Computed values

Within r²SCAN, the (11-1) surface of ZnBeSi2N4 [Pc] (remark: may be polar) is found to have an E$_{surf}$ of 2.36 J m⁻². Mg2AsBr [R-3m, no. 166] was studied in r²SCAN, where its cell volume per atom equals 22.9 Å³/atom. Sr2CaF6 [I4/mmm] was studied in r²SCAN, where its magnetic moment per atom equals 0.00 μ_B/atom. tetragonal Ba$_2$GdO$_3$I [#129] was studied in r²SCAN+rVV10, where its exfoliation energy (E$_{exf}$) equals 18.9 meV/Å² and its exfoliation energy excluding the vdW contribution equals 4.4 meV/Å². tetragonal Zn$_3$WN$_4$ [#121] was studied in HSE, where its magnetic moment per atom equals 0.00 μ_B/atom. Within r²SCAN, orthorhombic Fe$_4$GaB$_4$ [#71] (elements: metals) is found to have a minimum swap energy ΔE$_{swap}$ over pairs of unlike atoms of 1.62 eV. Within r²SCAN, rhombohedral TiV$_2$Tc$_2$ [#166] is found to have a modulus of elasticity in shear of 98 GPa and an E of 255 GPa. Within r²SCAN, ZnBePN3 [Cc] is found to have a mass per unit volume of 4.52 g cm⁻³, a signed distance to the hull of all other phases (positive above) of 13 meV per atom and a cohesive energy of 4.68 eV/atom.